Calculated properties

| Compound | Space group | System | Theory | Result |
|---|---|---|---|---|
| AgCuCoSn | F-43m | - | MACE-MPA-0 (machine-learned potential) | elastic modulus C11 100.0 GPa; elastic modulus C12 116.3 GPa; elastic modulus C44 49.76 GPa |
| PdIn | Pm-3m | at 6 GPa | r2SCAN | mean atomic volume 16.8 Å^3/atom |